GGA-PBEsol run on trigonal F2HK3 (space group P-3m1, #164) finished: mean electron effective mass = 0.55 m_e
r²SCAN run on monoclinic AgRbS2Zn (space group C2/c, #15) finished: mean electron effective mass = 0.22 m_e
r2SCAN+D3(BJ) run on monoclinic ordered SbSeBr0.5Cl0.5 (space group Cm, #8) finished: mean electron effective mass = 0.32 m_e
rev-vdW-DF2 run on monoclinic Br3I2NaTl4 (space group C2/m, #12) finished: mean electron effective mass = 0.51 m_e
vdW-DF3-opt1 run on rhombohedral ordered Sn0.5GeSi1.5N4 (space group R-3m, #166) finished: mean electron effective mass = 0.27 m_e
r²SCAN run on Ag2ZnSiSSe3 (space group Cm) finished: mean electron effective mass = 0.15 m_e
WC run on CaLaNS (space group R3m) finished: mean electron effective mass = 0.60 m_e
DFT-LDA run on rhombohedral BiBr6KNa2 (space group R3, #146) finished: mean electron effective mass = 1.19 m_e
DFT-LDA run on cubic Ga2O4Sr (space group Fd-3m, #227) finished: mean electron effective mass = 0.28 m_e
r²SCAN run on CdHg2Zn3S6 (space group Pmm2) finished: mean electron effective mass = 0.13 m_e
r²SCAN run on rhombohedral ordered Cs0.5K0.5Br0.5I0.5 (space group R3m, #160) finished: mean electron effective mass = 0.37 m_e
HSE06+D3(BJ) run on rhombohedral InSiTe3 (space group R-3, #148) (remark: doubtful) finished: mean electron effective mass = 0.36 m_e
TM run on rhombohedral ordered K0.5Li0.5NbO3 (space group R3, #146) finished: mean electron effective mass = 1.47 m_e
TASK run on Fr2AuScBr2Cl4 (space group I4/mmm) finished: mean electron effective mass = 0.51 m_e
DFT-LDA run on monoclinic O4SSe3Te4 (space group Cm, #8) finished: mean electron effective mass = 0.24 m_e
LDA+SOC run on tetragonal H4Li2Pd (space group I4/mmm, #139) finished: mean electron effective mass = 0.33 m_e
r²SCAN run on Ca3SiO5 (space group P-43m) finished: mean electron effective mass = 0.45 m_e
DFT-LDA run on Ba2SrW2O9 (space group R-3m) finished: mean electron effective mass = 0.87 m_e
r²SCAN run on monoclinic ordered CaZr0.5Ti0.5O3 (space group C2/m, #12) finished: mean electron effective mass = 0.87 m_e
AM05 run on rhombohedral Cl6HgPb (space group R-3, #148) finished: mean electron effective mass = 0.41 m_e
DFT-LDA run on ZnCdAl2I8 (space group P1) finished: mean electron effective mass = 0.49 m_e
r²SCAN run on trigonal Ba2PbS3 (space group P-3m1, #164) finished: mean electron effective mass = 0.40 m_e
r²SCAN run on NaAgTe (space group P63/mmc) finished: mean electron effective mass = 0.09 m_e
DFT-LDA run on monoclinic ordered Al0.5Ga0.5Se0.5S0.5 (space group Pm, #6) finished: mean electron effective mass = 0.42 m_e
MVS run on rhombohedral ordered In0.125Ga0.375Al0.5Sb (space group R3m, #160) finished: mean electron effective mass = 0.16 m_e
r2SCAN+rVV10 run on rhombohedral Ca3O6Se (space group R-3, #148) (remark: doubtful) finished: mean electron effective mass = 0.70 m_e
r²SCAN run on monoclinic GaS5SrTa (space group C2/c, #15) finished: mean electron effective mass = 0.22 m_e
vdW-DF2 run on rhombohedral CCsNO (space group R3m, #160) finished: mean electron effective mass = 0.61 m_e
r²SCAN run on tetragonal Nb2NiOsSn2 (space group I-42d, #122) finished: mean electron effective mass = 0.74 m_e
SCAN+rVV10 run on tetragonal Br2Cl2MgRb2 (space group I4/mmm, #139) finished: mean electron effective mass = 0.37 m_e
GGA-PBEsol run on orthorhombic BeHgSe3Zn (space group Imm2, #44) finished: mean electron effective mass = 0.08 m_e
r²SCAN run on orthorhombic Al3As5GaSc (space group Imm2, #44) (remark: doubtful) finished: mean electron effective mass = 1.49 m_e